- copper (Cu) (Fm-3m), interstitial O paired with Cl substituting for Cu, supercell with 108 lattice sites: r2SCAN Cl-O distance (in the most stable configuration found) 2.57 Å